First-principles data

ordered W₀.₅Mo₀.₅S₁.₂₅Se₀.₇₅, iodine replacing selenium (ISe) (site 2 of 3) in a sheet, x_I = 11.1% by DFT (LDA) (remark: doubtful) → CBM depth below vacuum 3.99 eV
potassium hexachloropalladate (K₂PdCl₆) in Fm-3m, #225, (111) facet, film 11.5 angstroms in thickness by HSE06@PBE → ionization potential 7.87 eV